Calculated properties

TlGeS3 (P-31m, trigonal) / PET-OMAD-S+D3(BJ) (machine-learned potential) / compression modulus: 43 GPa